DFT results

rearranged model of OH-containing a-Al₂O₃ with HCl adsorbed at an areal density of 1.8 nm⁻², A = 1.11 nm² per surface cell by r2SCAN+rVV10 (remark: a rebuilt layer, which a real surface needn't reach; one patch of a glass that a learned potential made) → mean atoms-in-molecules (AIM) charge by Bader partitioning for added H with O coordination number 1 0.61 e, mean bonded H-O interatomic distance, added H attached to 1 O 0.967 Å
single Ru atom adsorbed on a pseudomorphic Ag bilayer on Mo(110) by PBEsol (remark: the same calculation in r2SCAN+rVV10 missed its lab check on metal adatoms; the added element's arrangement is assumed) → E_ad, free-atom reference (negative for exothermic adsorption) -3.511 eV
gaseous TaPhF4⁻, doublet, anion of: tetrafluoro(phenyl)tantalum by ωB97X-D3(BJ) → lowest Hirshfeld spin population (N_α − N_β) on one F atom 0.02, max. Hirshfeld spin on any one F atom 0.03
aniline adsorbed on bare Ge(100), with buckled dimers (p(2×2)), non-dissociative adsorption, θ = 0.78 nm⁻² by r2SCAN+rVV10 → E_def(surface) 0.28 eV, adsorbate distortion energy 0.06 eV, interaction energy between the distorted adsorbate and distorted surface -1.67 eV, nonlocal correlation contribution to the adsorption energy (dispersion) -0.44 eV
the gas-phase ion-pair formation e⁻ + YCl3(NH3) → YCl3⁻ + NH3⁺ + e⁻ by PBE0-D3(BJ)//ωB97X-D3(BJ) (remark: not checked against measurements) → thermodynamic threshold energy at 0 K 9.93 eV
SiO2 on Si(110), Si dangling bond (backed by three Si, a centre of the Pb family) with added H near the interface, 0.8 Å into the Si from interface 2 by r²SCAN (remark: one site in one model; a lower structure may be missing; the same calculation in HSE06 missed its lab check) → binding energy of H relative to a free H atom (positive if bound), charge state 0 before and after binding 3.37 eV, energy gained on binding a free hydrogen atom when the Fermi level lies at the valence band maximum of silicon 3.37 eV, energy required to remove H as a free atom with E_F at the center of the Si bandgap 3.37 eV, energy gained on binding a free hydrogen atom when the Fermi level lies at the conduction band minimum of silicon 3.37 eV
gaseous Ta(NtBu)(NEtMe), name: (tert-butylimido)(ethylmethylamido)tantalum by binary-encounter-Bethe (BEB) theory on Hartree-Fock orbitals with an ωB97M-V threshold (remark: not checked against measurements; Hartree-Fock's electronic state may differ from DFT's) → total ionisation cross section σ_ion for 50 eV electrons 26.5 Å², total ionisation cross section σ_ion for 70 eV electrons 27.9 Å², total ionisation cross section σ_ion for 100 eV electrons 27.0 Å², total ionisation cross section σ_ion for 200 eV electrons 21.4 Å², total ionisation cross section σ_ion for 500 eV electrons 12.5 Å², total ionisation cross section σ_ion for 1000 eV electrons 7.57 Å²
Cu₂O(100) with 5.6 bridging OH/nm² (model of native copper oxide), reaction HfI4 → HfI3* + I* (with one of the surface's OH pulled off it and onto the Hf in the product's settled form), slab cell with a surface area of 1.43 nm² by r2SCAN+rVV10 (remark: the saddle covers only part of the step) → atoms-in-molecules (AIM) charge of the reacting Cu atom at the transition state 0.55 e, atoms-in-molecules (AIM) charge of the reacting O atom at the transition state -1.28 e, atoms-in-molecules (AIM) charge of the reacting Hf atom at the transition state 2.18 e, atoms-in-molecules (AIM) charge of the reacting I atom at the transition state -0.58 e